First-principles data

α-SiO2(0001) (quartz) with 9.7 geminal Si–OH groups per nm², N atom (in C11H25HfN3; bonded to 2 C and Hf) of reacted HfCp(NMe2)3 (turned into C11H25HfN3 (with H2 from the slab, on O)), 0.70 nm⁻² coverage
functional: PBEsol ΔSCF on r2SCAN+rVV10 geometries
remark: not checked against measurements; other products may be lower
N 1s core-level shift relative to N bonded to 2 C and one Hf in gas-phase CpHf(NMe2)3: 0.93 eV